pair of neutral Se and Pb atoms in vacuum, interaction energy as a fraction of the bare internuclear repulsion, lowest state identified by scalar-relativistic r²SCAN (remark: not checked against measurements; lacks spin-orbit coupling, which matters here) → screening function at an interatomic distance of 1.8 Å 0.000153, screening function at an interatomic distance of 2 Å -9.09e-05, screening function at an interatomic distance of 2.2 Å -0.000213
an isolated pair of neutral Li and Mg atoms, lowest electronic state found, the interaction energy over the bare nuclei's repulsion by scalar-relativistic r²SCAN (remark: not checked against measurements) → screening function at an interatomic distance of 1.2 Å 0.0202, screening function at an interatomic distance of 1.3 Å 0.0170, screening function at an interatomic distance of 1.4 Å 0.0145, screening function at an interatomic distance of 1.5 Å 0.0123, screening function at an interatomic distance of 1.6 Å 0.0104, screening function at an interatomic distance of 1.8 Å 0.00711
pair of neutral Ti and La atoms in vacuum, interaction energy as a fraction of the bare internuclear repulsion, lowest state identified by scalar-relativistic r²SCAN (remark: not checked against measurements; r2SCAN's free Ti atom has a configuration that isn't the lowest in CCSD(T); r2SCAN's free La atom has a configuration that isn't the lowest in CCSD(T)) → screening function at an interatomic distance of 1.6 Å 0.000890, screening function at an interatomic distance of 1.8 Å 0.000217, screening function at an interatomic distance of 2 Å -8.52e-05, screening function at an interatomic distance of 2.2 Å -0.000207
pair of neutral Ti and Ba atoms in vacuum, interaction energy as a fraction of the bare internuclear repulsion, lowest state identified by scalar-relativistic r²SCAN (remark: not checked against measurements) → screening function at an interatomic distance of 0.7 Å 0.0250, screening function at an interatomic distance of 0.8 Å 0.0181, screening function at an interatomic distance of 0.9 Å 0.0134
pair of neutral Ti and Sb atoms in vacuum, interaction energy as a fraction of the bare internuclear repulsion, lowest state identified by scalar-relativistic r²SCAN (remark: not checked against measurements) → screening function at an interatomic distance of 0.6 Å 0.0390, screening function at an interatomic distance of 0.7 Å 0.0264, screening function at an interatomic distance of 0.8 Å 0.0188, screening function at an interatomic distance of 0.9 Å 0.0139
pair of neutral Kr and W atoms in vacuum, interaction energy as a fraction of the bare internuclear repulsion, lowest state identified by scalar-relativistic r²SCAN (remark: not checked against measurements) → screening function at an interatomic distance of 0.8 Å 0.0116, screening function at an interatomic distance of 0.9 Å 0.00815, screening function at an interatomic distance of 1 Å 0.00579
an isolated pair of neutral Ag and Re atoms, lowest electronic state found, the interaction energy over the bare nuclei's repulsion by scalar-relativistic r²SCAN (remark: not checked against measurements; lacks spin-orbit coupling, which matters here) → screening function at an interatomic distance of 1.8 Å 0.000249, screening function at an interatomic distance of 2 Å 7.56e-05, screening function at an interatomic distance of 2.2 Å -1e-05, screening function at an interatomic distance of 2.4 Å -4.9e-05
an isolated pair of neutral Pd and Bi atoms, lowest electronic state found, the interaction energy over the bare nuclei's repulsion by scalar-relativistic r²SCAN (remark: not checked against measurements) → screening function at an interatomic distance of 0.4 Å 0.0615, screening function at an interatomic distance of 0.45 Å 0.0484, screening function at an interatomic distance of 0.5 Å 0.0389, screening function at an interatomic distance of 0.6 Å 0.0262, screening function at an interatomic distance of 0.7 Å 0.0178, screening function at an interatomic distance of 0.8 Å 0.0121
an isolated pair of neutral Ar and La atoms, lowest electronic state found, the interaction energy over the bare nuclei's repulsion by scalar-relativistic r²SCAN (remark: not checked against measurements) → screening function at an interatomic distance of 0.6 Å 0.0401, screening function at an interatomic distance of 0.7 Å 0.0283, screening function at an interatomic distance of 0.8 Å 0.0208, screening function at an interatomic distance of 0.9 Å 0.0158
pair of neutral N and Al atoms in vacuum, interaction energy as a fraction of the bare internuclear repulsion, lowest state identified by scalar-relativistic r²SCAN (remark: not checked against measurements) → screening function at an interatomic distance of 0.3 Å 0.224, screening function at an interatomic distance of 0.35 Å 0.181, screening function at an interatomic distance of 0.4 Å 0.147, screening function at an interatomic distance of 0.45 Å 0.119, screening function at an interatomic distance of 0.5 Å 0.0969, screening function at an interatomic distance of 0.6 Å 0.0664
an isolated pair of neutral C and In atoms, lowest electronic state found, the interaction energy over the bare nuclei's repulsion by scalar-relativistic r²SCAN (remark: not checked against measurements) → screening function at an interatomic distance of 1.6 Å 0.000393, screening function at an interatomic distance of 1.8 Å -0.000747, screening function at an interatomic distance of 2 Å -0.00135
an isolated pair of neutral Be and Cr atoms, lowest electronic state found, the interaction energy over the bare nuclei's repulsion by scalar-relativistic r²SCAN (remark: not checked against measurements) → screening function at an interatomic distance of 1.3 Å 0.00615, screening function at an interatomic distance of 1.4 Å 0.00464, screening function at an interatomic distance of 1.5 Å 0.00347, screening function at an interatomic distance of 1.6 Å 0.00254, screening function at an interatomic distance of 1.8 Å 0.000680, screening function at an interatomic distance of 2 Å -0.000610
pair of neutral O and Tl atoms in vacuum, interaction energy as a fraction of the bare internuclear repulsion, lowest state identified by scalar-relativistic r²SCAN (remark: not checked against measurements; lacks spin-orbit coupling, which matters here) → screening function at an interatomic distance of 0.8 Å 0.0168, screening function at an interatomic distance of 0.9 Å 0.0116, screening function at an interatomic distance of 1 Å 0.00791, screening function at an interatomic distance of 1.1 Å 0.00526, screening function at an interatomic distance of 1.2 Å 0.00333, screening function at an interatomic distance of 1.3 Å 0.00196
pair of neutral Sb and Bi atoms in vacuum, interaction energy as a fraction of the bare internuclear repulsion, lowest state identified by scalar-relativistic r²SCAN (remark: not checked against measurements) → screening function at an interatomic distance of 0.9 Å 0.00875, screening function at an interatomic distance of 1 Å 0.00618, screening function at an interatomic distance of 1.1 Å 0.00435
pair of neutral La and Bi atoms in vacuum, interaction energy as a fraction of the bare internuclear repulsion, lowest state identified by scalar-relativistic r²SCAN (remark: not checked against measurements) → screening function at an interatomic distance of 0.4 Å 0.0571, screening function at an interatomic distance of 0.45 Å 0.0453, screening function at an interatomic distance of 0.5 Å 0.0366, screening function at an interatomic distance of 0.6 Å 0.0241, screening function at an interatomic distance of 0.7 Å 0.0163, screening function at an interatomic distance of 0.8 Å 0.0115
pair of neutral Ni and Bi atoms in vacuum, interaction energy as a fraction of the bare internuclear repulsion, lowest state identified by scalar-relativistic r²SCAN (remark: not checked against measurements) → screening function at an interatomic distance of 0.35 Å 0.0856, screening function at an interatomic distance of 0.4 Å 0.0672, screening function at an interatomic distance of 0.45 Å 0.0535, screening function at an interatomic distance of 0.5 Å 0.0428, screening function at an interatomic distance of 0.6 Å 0.0272, screening function at an interatomic distance of 0.7 Å 0.0178
an isolated pair of neutral F and Pb atoms, lowest electronic state found, the interaction energy over the bare nuclei's repulsion by scalar-relativistic r²SCAN (remark: not checked against measurements) → screening function at an interatomic distance of 0.6 Å 0.0364, screening function at an interatomic distance of 0.7 Å 0.0248, screening function at an interatomic distance of 0.8 Å 0.0172
pair of neutral Sr and Ta atoms in vacuum, interaction energy as a fraction of the bare internuclear repulsion, lowest state identified by scalar-relativistic r²SCAN (remark: not checked against measurements) → screening function at an interatomic distance of 0.35 Å 0.0823, screening function at an interatomic distance of 0.4 Å 0.0645, screening function at an interatomic distance of 0.45 Å 0.0512, screening function at an interatomic distance of 0.5 Å 0.0405, screening function at an interatomic distance of 0.6 Å 0.0254, screening function at an interatomic distance of 0.7 Å 0.0168
pair of neutral As and Hf atoms in vacuum, interaction energy as a fraction of the bare internuclear repulsion, lowest state identified by scalar-relativistic r²SCAN (remark: not checked against measurements; lacks spin-orbit coupling, which matters here) → screening function at an interatomic distance of 1.6 Å 0.000516, screening function at an interatomic distance of 1.8 Å 9.82e-05, screening function at an interatomic distance of 2 Å -0.000123, screening function at an interatomic distance of 2.2 Å -0.000217
pair of neutral Li and Mn atoms in vacuum, interaction energy as a fraction of the bare internuclear repulsion, lowest state identified by scalar-relativistic r²SCAN (remark: not checked against measurements) → screening function at an interatomic distance of 0.7 Å 0.0425, screening function at an interatomic distance of 0.8 Å 0.0295, screening function at an interatomic distance of 0.9 Å 0.0204, screening function at an interatomic distance of 1 Å 0.0146, screening function at an interatomic distance of 1.1 Å 0.0108, screening function at an interatomic distance of 1.2 Å 0.00859
pair of neutral Tc and Hf atoms in vacuum, interaction energy as a fraction of the bare internuclear repulsion, lowest state identified by scalar-relativistic r²SCAN (remark: not checked against measurements) → screening function at an interatomic distance of 0.35 Å 0.0812, screening function at an interatomic distance of 0.4 Å 0.0635, screening function at an interatomic distance of 0.45 Å 0.0499, screening function at an interatomic distance of 0.5 Å 0.0389, screening function at an interatomic distance of 0.6 Å 0.0245, screening function at an interatomic distance of 0.7 Å 0.0162
an isolated pair of neutral S and Zn atoms, lowest electronic state found, the interaction energy over the bare nuclei's repulsion by scalar-relativistic r²SCAN (remark: not checked against measurements) → screening function at an interatomic distance of 1.8 Å -0.000248, screening function at an interatomic distance of 2 Å -0.000460
pair of neutral Mn and Ag atoms in vacuum, interaction energy as a fraction of the bare internuclear repulsion, lowest state identified by scalar-relativistic r²SCAN (remark: not checked against measurements) → screening function at an interatomic distance of 1.2 Å 0.00387, screening function at an interatomic distance of 1.3 Å 0.00272, screening function at an interatomic distance of 1.4 Å 0.00191, screening function at an interatomic distance of 1.5 Å 0.00133, screening function at an interatomic distance of 1.6 Å 0.000874, screening function at an interatomic distance of 1.8 Å 0.000312
an isolated pair of neutral Cd and Xe atoms, lowest electronic state found, the interaction energy over the bare nuclei's repulsion by scalar-relativistic r²SCAN (remark: not checked against measurements) → screening function at an interatomic distance of 3.75 Å 2.54e-06